[TM] Co3GaC (cobalt gallium carbide) (Pm-3m, no. 221): N(E) within ~0.4 eV of EF = 0.773 states/eV per atom
[r²SCAN] Zr-Ag-Zn compound Zr4AgZn (P4/mmm, no. 123): N(E) within ~0.4 eV of EF = 0.716 states/eV per atom
[PBEsol] Hf2S3 (hafnium sulfide) (R-3, no. 148), neutral missing sulfur atom, periodic cell with 30 atoms (remark: doubtful: it relaxed to a cell whose proportions differ from the given one's by over 8%): N(E) within ~0.4 eV of EF = 0.392 states/eV per atom
[SG4] rock-salt indium phosphide, phosphorus-site sulfur, 1 in every 16 substituted: N(E) within ~0.4 eV of EF = 0.457 states/eV per atom